First-principles data

α-Ta5Si3 in #140, Pb_Si (9-fold site), 16.7% Pb by r2SCAN -> density of states within about 0.4 eV of the Fermi energy 0.368 states/eV per atom
IrTiSi in #157 by rev-vdW-DF2 (remark: doubtful: the average over energy may be far from the value at the Fermi level itself, and can even change the other way) -> density of states within about 0.4 eV of the Fermi energy 0.656 states/eV per atom
Co2ZrSi2 in I4/mmm, Sr substituting for Zr, 1 in 5 by HSE12s -> density of states within about 0.4 eV of the Fermi energy 0.271 states/eV per atom
Hf3B2Bi in P63/mmc, neutral N interstitial, 36-atom cell by WC -> density of states within about 0.4 eV of the Fermi energy 0.391 states/eV per atom
InAu3Pd2 in #70, Au_i[0], 36-atom cell by PBEsol -> density of states within about 0.4 eV of the Fermi energy 0.345 states/eV per atom
Au2Nb in #191, Zr_Au, 3.12% Zr by PBEsol -> density of states within about 0.4 eV of the Fermi energy 0.485 states/eV per atom
Y3Rh8Ga in Cm, neutral Y vacancy (next to 3 Ga, 12 Rh and 1 Y), 36-atom cell by SG4 -> density of states within about 0.4 eV of the Fermi energy 0.877 states/eV per atom
In8NiMg2 in #123, V_Mg[0], 33-atom cell by PBEsol -> density of states within about 0.4 eV of the Fermi energy 0.416 states/eV per atom